{"formula": "wurtzite InP", "sg": "P63mc", "xc": "PBE", "polycrystalline P-wave velocity [km/s]": 4.696, "transverse acoustic velocity vT in polycrystalline form [km/s]": 2.605, "θD from elastic constants [K]": 290.0, "measured": "InP (F-43m): longitudinal speed of sound = 5.16 km/s; InP (sphalerite, F-43m): Debye temperature = 424 K (200 K, calorimetric, from heat capacity at the stated temperature); InP (zincblende, F-43m): transverse speed of sound = 3.1 km/s (300 K)"}
{"formula": "InGaN₂", "sg": "P3m1, no. 156", "xc": "PET-OMAD-S (machine-learned potential)", "remark": "without LO-TO splitting", "highest Γ-point phonon frequency [cm^-1]": 640}
{"formula": "ScTaSbP", "sg": "P6̄m2, no. 187", "case": "under uniaxial strain of +2.4% in the [0001] direction, other dimensions fixed", "xc": "PBEsol", "mean distance to the closest neighbouring atom [angstrom]": 2.625, "shortest Sc nearest-neighbour distance [angstrom]": 2.599, "longest center-to-vertex distance in the Sc coordination polyhedron [angstrom]": 2.603}
{"formula": "Ni₃Fe", "sg": "Fm3̄m, no. 225", "xc": "PBE", "magnetic moment per atom [μB/atom]": 1.12, "measured": "Fe0.25Ni0.75 (Pm-3m): saturation moment per atom = 1.22 μB (single crystal, 300 K, atomically ordered, volume magnetization)"}